Calculated properties

OH-terminated amorphous SiO2 (4.1 OH nm⁻²), reaction [C4H11O2Si]* + Ru(tmm)(CO)3 → [C4H11O2Si]Ru(tmm)(CO)2* + CO (Ru(tmm)(CO)3 = tricarbonyl(trimethylenemethane)ruthenium) at a full inhibitor layer of butyltrihydroxysilane (bound by Si(nBu)(OH)3 + H* → SiC4H11O2* + H2O; 2.8 per nm²), less one molecule per cell,, surface cell area 1.45 nm² by HSE06-D3(BJ)//r²SCAN+rVV10 (remark: not checked against measurements; from a constrained structure, not a true saddle; one patch of a glass that a learned potential made; the slab has a lower form) => apparent activation energy relative to the separated reactants 1.27 eV, activation barrier relative to the adsorbed state 1.93 eV